DFT results

We ran r²SCAN on DyPd2Si (space group Pnma) and found that its CIE L* is 78, its CIELAB a* is -1, its b* is 6 and its CIELAB chroma is 6. When Zr2NbSi2 (space group P4/mbm) is calculated with r²SCAN, the bulk modulus K is 159 GPa. We ran r²SCAN on NaGaCr2O8 (space group C2/m) and found that its C11 is 78.8 GPa, its C12 is 38.9 GPa, its C13 is 16.2 GPa, its C22 is 178 GPa, its C23 is 30.5 GPa and its C33 is 51.5 GPa. When Zr6AlO (space group R-3) is calculated with r²SCAN, the spectral width of the hyperbolic regime is 0.00 eV and the mean imaginary dielectric constant ε₂ due to interband transitions at wavelengths of 800 to 2500 nm is 41. We ran r²SCAN on V4FeRh (space group P4/mmm) and found that its m(Fe) is 2.35 Bohr magnetons. When antiperovskite La3AlC is calculated with r²SCAN, the CIE L* is 77, the CIELAB a* is 4, the b* is 4 and the CIELAB chroma is 6. We ran r²SCAN on La3TeO6Cl3 (space group P63/m) and found that its E_f is -2.8 eV/atom. When Rb3Pr2HoTe6 (space group C2/m) is calculated with r2SCAN+rVV10, the density-of-states mass of conduction electrons is 1.3 mₑ, the effective density of states in the conduction band at 300 K is 3.9e+19 cm⁻³, the CB1–CB2 separation is 0.18 eV, the hole effective mass m_h* is 0.55 mₑ, the m_dh* is 1.0 mₑ and the N_v at 300 K is 2.7e+19 cm⁻³. When C22H30N2O12 (space group P-1) is calculated with r2SCAN+rVV10 shifted to the HSE06 gap, the refractive index n (λ → ∞) is 1.71, the clamped-ion dielectric permittivity ε(∞) is 2.93, the real part of the complex refractive index at 589 nm is 1.75, the optical birefringence (λ → ∞) is 0.316, the refractive-index anisotropy at 589 nm is 0.368 and the V_d is 22. We ran r2SCAN+rVV10 on BaPt2SnBi (space group P2_1/m) and found that its unscreened free-carrier plasma energy ħω_p is 4.28 eV, its minimum Drude plasma frequency over polarization directions is 3.44 eV, its lowest plasmon energy ħω_pl is 11.61 eV, its −ε′/ε″ (633 nm) is 0.39, its solar-weighted absorptance of an optically thick sample is 44 % and its visible light transmittance of a 10 nm film is 38 %. We ran r²SCAN on Zn5Ga (space group P-62m) and found that its closest Zn–Ga contact distance is 2.58 angstrom and its nearest-neighbour Zn–Zn distance is 2.58 angstrom. We ran r²SCAN on the Mössbauer signal from 193Ir nuclei in Fe4Ni15Ir (space group P4/mmm) and found that its Ir isomer shift relative to Ir metal is 0.77 mm/s. We ran r²SCAN on Y3Co4Ni2 (space group P-6m2) and found that its Y 4d projected DOS at the Fermi level (states/eV per Y atom) is 0.37, its Co 3d projected DOS at the Fermi level (states/eV per Co atom) is 0.79 and its Ni 3d projected DOS at the Fermi level (states/eV per Ni atom) is 0.55. We ran r2SCAN+U on Ca2Co3O8 (space group P6_3mc) and found that its closest Co–O contact distance is 1.83 angstrom and its closest Ca–O contact distance is 2.13 angstrom. We ran r²SCAN on MnPd8Zn2 (space group Immm) and found that its manganese 3d occupation number per atom is 5.4, its occupied Mn 3d band center relative to the Fermi level is -2.92 eV, its palladium 4d occupation number per atom is 9.5, its occupied Pd 4d band center relative to the Fermi level is -2.45 eV, its zinc 3d occupation number per atom is 10 and its occupied Zn 3d band center relative to the Fermi level is -6.90 eV. When C4H8F4O2Te (space group C2/c) is calculated with r2SCAN+rVV10, the density-of-states mass of conduction electrons is 21 mₑ, the effective density of states in the conduction band at 300 K is 2.4e+21 cm⁻³, the CB1–CB2 separation is 0.00 eV, the hole effective mass m_h* is 2.2 mₑ, the m_dh* is 2.3 mₑ and the N_v at 300 K is 8.5e+19 cm⁻³. When Cs2SrCd2Te4 (space group C2/m) is calculated with r2SCAN+rVV10, the cesium 5p occupation number per atom is 6.0, the normalized first moment of the occupied Cs 5p projected density of states about the VBM is -8.51 eV, the cadmium 4d occupation number per atom is 10, the normalized first moment of the occupied Cd 4d projected density of states about the VBM is -8.39 eV, the tellurium 5s occupation number per atom is 1.9 and the normalized first moment of the occupied Te 5s projected density of states about the VBM is -10.17 eV. When olivine-type Er2ZnS4 is calculated with r²SCAN, the electron effective mass along b is 0.37 mₑ, the electron effective mass m_e* along the a direction is 0.69 mₑ and the electron effective mass m_e* along the c direction is 2.2 mₑ. We ran r²SCAN on La2PdPt (space group Amm2) and found that its C11 is 103 GPa, its C12 is 66.5 GPa, its C13 is 76.8 GPa, its C22 is 108 GPa, its C23 is 61.5 GPa and its C33 is 99.4 GPa. We ran r2SCAN+rVV10 on Au3Sb2Te2 (space group P-1) and found that its plasma frequency ω_p is 4.03 eV, its root-mean-square Fermi velocity is 7.55 ×10⁵ m/s, its resistivity–mean free path product (ρλ) is 24.5 ×10⁻¹⁶ Ω m², its minimum unscreened plasma frequency is 2.41 eV, its maximum Drude plasma frequency is 5.79 eV and its product of bulk resistivity and mean free path (ρ_0λ) along the optimal axis is 12.9 ×10⁻¹⁶ Ω m². We ran r²SCAN on Ta5Ru4Rh (space group P4/mmm) and found that its principal EFG component V_zz at the Rh site is -1.72 ×10²¹ V/m² and its Rh quadrupolar asymmetry parameter η_Q is 0.00. When Bi2CuO4 (space group I4/mmm) is calculated with r2SCAN+U, the average Bader charge of Bi is 1.95 e, the average Bader charge of Cu is 1.07 e and the average Bader charge of O is -1.24 e. We ran r²SCAN on W2Pd9Cu (space group P4/mmm) and found that its electronic density of states N(E_F) with SO coupling is 0.76 per eV per atom. We ran r²SCAN on V6IrPt (space group Pm-3) and found that its V 3d projected DOS at the Fermi level (states/eV per V atom) is 1.10, its Ir 5d projected DOS at the Fermi level (states/eV per Ir atom) is 0.31 and its Pt 5d projected DOS at the Fermi level (states/eV per Pt atom) is 0.47.